[PBEsol on HSE06 geometries] zinc-blende SiC, carbon-site chlorine, 3C polytype, charge +2, spin 1/2, about Td symmetry, nucleus: Si with 4 C at 1.87 to 1.90 Å, 3.13 Å from the atom with the most spin, mean of 12 alike (remark: the cell is far too small for this state; the isotropic part lacks core polarization): isotropic ²⁹Si hyperfine coupling a = -1.02 MHz, axial ²⁹Si hyperfine coupling b (A∥ = a + 2b) = -0.67 MHz
[PBEsol on HSE06 geometries] diamond cubic Si (space group #227), interstitial carbon, charge -1, spin 1/2, about Cs symmetry, nucleus: Si with 4 Si at 2.32 to 2.36 Å, 3.68 Å from the atom with the most spin, mean of 2 alike (remark: the isotropic part lacks core polarization): isotropic ²⁹Si hyperfine coupling a = -14.7 MHz, axial ²⁹Si hyperfine coupling b (A∥ = a + 2b) = -2.25 MHz
[PBEsol on HSE06 geometries] β-Si3N4 (space group #176), interstitial iron, charge -2, spin 1, about Cs symmetry, nucleus: Si with 4 N at 1.71 to 1.79 Å and 1 Fe at 2.35 Å, 2.35 Å from the atom with the most spin (remark: the isotropic part lacks core polarization): isotropic ²⁹Si hyperfine coupling a = 6.03 MHz, axial ²⁹Si hyperfine coupling b (A∥ = a + 2b) = -0.33 MHz
[DD-PBE0 on HSE06 geometries] alpha-quartz SiO2 (space group P3221), B on Si's site next to Sn on Si's site, charge 0, spin 1/2, about C1 symmetry, nucleus: Si with 4 O at 1.60 to 1.62 Å, 3.44 Å from the atom with the most spin (remark: the isotropic part lacks core polarization): isotropic ²⁹Si hyperfine coupling a = 0.82 MHz, axial ²⁹Si hyperfine coupling b (A∥ = a + 2b) = -0.29 MHz